Simulation summary

compound; symmetry; theory; wavenumber of the lowest-lying optical phonon at the Brillouin zone centre (negative if imaginary) [cm^-1]
NiCu2Si; I4/mmm; DFT (PBEsol); 146.0
Zn₃Se₂Te; Pmm2; PET-OMat-S (machine-learned potential); 39.50